Simulation summary

Calculations on NbW₃Se₂S₂Te₄ [Pm, #6] with PBE+D3(BJ) yield a mixing energy relative to NbW₃Se₄Te₄ and NbW₃S₄Te₄ in the Pm structure of 0.759 meV atom⁻¹.

Calculations on NbW₃SeS₃Te₄ [Pm, #6] with PBE+D3(BJ) yield a mixing energy relative to NbW₃Se₄Te₄ and NbW₃S₄Te₄ in the Pm structure of -3.903 meV atom⁻¹.